Crystal, Space group, System, Method, Remark, Result
CuHf5Sb3, "P63/mcm, no. 193", -, BEEF-vdW, -, N(E) within ~0.4 eV of EF 0.571 states/eV per atom
LaNiO3, "R-3c, no. 167", "Hf replacing Ni (Hf_Ni), with 25% hafnium", OFR2, -, N(E) within ~0.4 eV of EF 0.117 states/eV per atom; spin polarization near the Fermi level 55.27 %; net spin magnetization integrated over the cell 4 μB; largest local spin magnetic moment μ_spin 1.305 μB
alpha-SnO, P4/nmm, -, HSE, -, N(E) within ~0.4 eV of EF 0.023 states/eV per atom
AsPSi2TaV, "P4mm, no. 99", -, optB88-vdW, -, N(E) within ~0.4 eV of EF 0.267 states/eV per atom
Ni3Si2Sr, "P63/mmc, no. 194", "neutral Ni vacancy defect (Vac_Ni) (7-fold site), simulation box of 36 atoms", r²SCAN, -, N(E) within ~0.4 eV of EF 0.460 states/eV per atom
AlMg6Zn, "C2/m, no. 12", -, SG4, -, N(E) within ~0.4 eV of EF 0.379 states/eV per atom
AuCu3-type Pb3U, -, "Al replacing Pb (Al_Pb), substituted fraction x = 1/24", HSE, not the ground state, N(E) within ~0.4 eV of EF 0.490 states/eV per atom; spin polarization near the Fermi level 10.35 %; net spin magnetization integrated over the cell 23.42 μB; largest local spin magnetic moment μ_spin 2.726 μB
HfMn2Pt9, "P4/mmm, no. 123", "Ag replacing Pt (Ag_Pt) (site 4 of 4), with 11.1% silver", GGA-PBEsol, -, N(E) within ~0.4 eV of EF 0.586 states/eV per atom; spin polarization near the Fermi level 36.11 %; net spin magnetization integrated over the cell 8.461 μB; largest local spin magnetic moment μ_spin 3.869 μB